Computed values

We ran r2SCAN+rVV10 on NbMoSe2Te2 in P3m1 and found that its cell volume per atom is 24 Å³ per atom.

When Pt2MnGa in Fm-3m is calculated with SevenNet-0 (machine-learned potential), the cell volume per atom is 15 Å³ per atom.